Simulation summary

isolated neutral Cd–Hg atom pair, classical trajectories on the repulsive branch of the lowest potential curve found, at the stated c.m. energy; scalar-relativistic r2SCAN (remark: not checked against measurements); momentum-transfer cross section (at 100 eV): 5.86 Å²; momentum-transfer cross section (at 300 eV): 3.81 Å²; momentum-transfer cross section (at 1000 eV): 2.18 Å²; momentum-transfer cross section (at 3000 eV): 1.23 Å²
isolated neutral Sc–I atom pair, classical trajectories on the repulsive branch of the lowest potential curve found, at the stated c.m. energy; scalar-relativistic PBE0 (remark: not checked against measurements); momentum-transfer cross section (at 100 eV): 4.98 Å²; momentum-transfer cross section (at 300 eV): 2.96 Å²; momentum-transfer cross section (at 1000 eV): 1.48 Å²; momentum-transfer cross section (at 3000 eV): 0.742 Å²
isolated neutral C–Cs atom pair, classical trajectories on the repulsive branch of the lowest potential curve found, at the stated c.m. energy; scalar-relativistic CCSD(T) (remark: not checked against measurements); momentum-transfer cross section (at 100 eV): 3.16 Å²; momentum-transfer cross section (at 300 eV): 1.76 Å²; momentum-transfer cross section (at 1000 eV): 0.815 Å²; momentum-transfer cross section (at 3000 eV): 0.351 Å²
an isolated pair of neutral Cr and Ag atoms, lowest electronic state found, classical scattering by the repulsive part of the potential, by centre-of-mass energy; scalar-relativistic LDA (remark: not checked against measurements); momentum-transfer cross section (at 100 eV): 4.02 Å²; momentum-transfer cross section (at 300 eV): 2.49 Å²; momentum-transfer cross section (at 1000 eV): 1.38 Å²; momentum-transfer cross section (at 3000 eV): 0.730 Å²
isolated neutral Nb–Os atom pair, classical trajectories on the repulsive branch of the lowest potential curve found, at the stated c.m. energy; scalar-relativistic MP2 (remark: not checked against measurements; less sure, as one determinant describes the pair poorly; far from CCSD(T), as second order isn't enough); momentum-transfer cross section (at 100 eV): 4.65 Å²; momentum-transfer cross section (at 300 eV): 3.22 Å²; momentum-transfer cross section (at 1000 eV): 1.93 Å²; momentum-transfer cross section (at 3000 eV): 1.08 Å²
isolated neutral Hf–W atom pair, classical trajectories on the repulsive branch of the lowest potential curve found, at the stated c.m. energy; scalar-relativistic ωB97M-V (remark: not checked against measurements); momentum-transfer cross section (at 100 eV): 4.94 Å²; momentum-transfer cross section (at 300 eV): 3.39 Å²; momentum-transfer cross section (at 1000 eV): 2.08 Å²; momentum-transfer cross section (at 3000 eV): 1.25 Å²
isolated neutral S–Pb atom pair, classical trajectories on the repulsive branch of the lowest potential curve found, at the stated c.m. energy; scalar-relativistic PBE0 (remark: not checked against measurements); momentum-transfer cross section (at 100 eV): 4.47 Å²; momentum-transfer cross section (at 300 eV): 2.75 Å²; momentum-transfer cross section (at 1000 eV): 1.48 Å²; momentum-transfer cross section (at 3000 eV): 0.753 Å²
isolated neutral Ni–In atom pair, classical trajectories on the repulsive branch of the lowest potential curve found, at the stated c.m. energy; scalar-relativistic LDA (remark: not checked against measurements); momentum-transfer cross section (at 100 eV): 4.28 Å²; momentum-transfer cross section (at 300 eV): 2.72 Å²; momentum-transfer cross section (at 1000 eV): 1.47 Å²; momentum-transfer cross section (at 3000 eV): 0.790 Å²